Computed values

Crystal & Symmetry & System & Method & Remark & Result \\
\hline
tetragonal Ga2PdCaGe & I4mm, tetragonal & - & r²SCAN-L & - & E_form -0.58 eV/atom \\
trigonal SnGeSi4 & P3m1, trigonal & at p = 2 GPa & PET-OMAD-S (machine-learned potential) & - & V/N 22.0 Å³ per atom \\
ZrTa2NbB4 & Pmm2 & - & WC & - & D(E) averaged from about 0.2 eV below to about 0.2 eV above E_F 0.244 states/eV per atom \\
Hf3N4 & C2/m & - & PBEsol & - & G_H 131.4 GPa; Hill-averaged Young's modulus 327.1 GPa; Poisson's ratio (Voigt–Reuss–Hill average) 0.245; longitudinal sound velocity v_l (polycrystalline) 5.968 km/s; S-wave velocity of the polycrystalline material 3.469 km/s \\
rhombohedral LaCaPTe & R3m, rhombohedral & - & LAK & doubtful: it includes the strain energy of another functional's geometry & E_form -1.73 eV/atom \\
Pb3Ge2Sn & P3m1 & - & LDA & doubtful: it relaxed to a cell whose proportions differ from the given one's by over 8% & V/N 32.9 Å³ per atom \\
tetragonal Cr7Mo & I4/mmm, tetragonal & - & PBEsol & - & V/N 11.7 Å³ per atom \\
cubic AgCa2As & Fm-3m, cubic & - & BEEF-vdW & without LO-TO splitting & maximum zone-center phonon frequency (no LO-TO splitting) 173 cm⁻¹ \\
tetragonal Au8CrZr & P4/m, tetragonal & - & PBEsol & - & Debye temperature from elastic constants 212.9 K \\
ScRhCu4 & F-43m & - & r2SCAN & - & E_form -0.29 eV/atom \\
orthorhombic Al2Fe & Fmmm, orthorhombic & - & PET-OMat-S (machine-learned potential) & - & max. Γ phonon freq. (computed cell) 404.6 cm⁻¹ \\
NbRhSb & F-43m & - & r2SCAN & - & compression modulus 167 GPa \\